Simulation summary

RPBE on rescaled rev-vdW-DF2 geometries run on WSi₂(112) (tetragonal, Si termination) with H on one top-plane Si site, H sits at the side of the vacancy, whose formation is included (remark: the same calculation in rev-vdW-DF2 missed its lab check on pure metals) finished: substitution energy (H taken from gaseous ½ H2, Si returned to solid Si) = 0.46 eV, segregation energy (from the like site 4.4 Å deep, negative if this site is favored) = -1.80 eV
BEEF-vdW on rescaled rev-vdW-DF2 geometries run on one C atom filling a monovacancy 2.5 Å beneath the Mo(111) surface, C moves off-site on relaxation (remark: the same calculation in rev-vdW-DF2 missed its lab check on pure metals; metastable, as a structure with a displaced host atom lies over 1 eV lower) finished: substitution energy (C taken from gaseous CH4 minus 2 H2, Mo returned to solid Mo) = 3.63 eV, segregation energy (from the like site 5.2 Å deep, negative if this site is favored) = -0.37 eV
rev-vdW-DF2 run on one Mo dopant at a first-layer Rh lattice site of the Rh(110) slab (remark: this method missed its lab check on pure metals) finished: substitution energy (Mo taken from solid Mo, Rh returned to solid Rh) = -0.55 eV, segregation energy (from the like site 5.2 Å deep, negative if this site is favored) = 0.47 eV
r²SCAN+rVV10 on rescaled rev-vdW-DF2 geometries run on one Hf atom filling a monovacancy 4.2 Å beneath the Ru(0001) surface (remark: the same calculation in rev-vdW-DF2 missed its lab check on pure metals) finished: substitution energy (Hf taken from solid Hf, Ru returned to solid Ru) = -0.62 eV